Ca3ZnO4 (P4/mmm); r²SCAN+rVV10; magnetic moment: 0.00 μ_B/atom
Mg7MoO4(O2)6 (P1); r2SCAN (remark: the magnetic order is undecided); largest atomic magnetic moment: 0.68 μB; saturation magnetization: 0.10 T; min(E_non-FM) − EFM: -1 meV per magnetic atom
BaB2Se6 (Cmce); r²SCAN+rVV10; modulus of rigidity (G): 13 GPa; Young modulus: 34 GPa
NaSbSe2 (R-3m), (10-14) slab; r²SCAN+rVV10; ionisation energy: 4.52 eV